Crystal; System; Theory; Ge–N(leaving group) distance [Å]
second intermediate in the aqueous cleavage of the Ge-N bond of GeF3-NH2 (a cluster model of the oxidised surface of a nitride of Ge) by HF with H3O⁺; "3 further explicit waters, etchant at 1 mol/L, its parts already together, associative path; at this point: adduct"; B3LYP-D4/C-PCM; 1.933